Computed values

monoclinic ZrO2 [P21/c, No. 14], Sc dopant on a Zr site adjacent to a Ta dopant on a Zr site, charge -1, spin 1/2, about C1 symmetry, nucleus: Zr with 7 O at 2.05 to 2.28 Å, 3.45 Å from the atom with the most spin
functional: HSE06 hybrid DFT
remark: hardly checked against measurements for such a metal; the isotropic part is numerically unsure by about 3 MHz; the isotropic part lacks core polarization
⁹¹Zr Fermi contact term A_iso: -11.7 MHz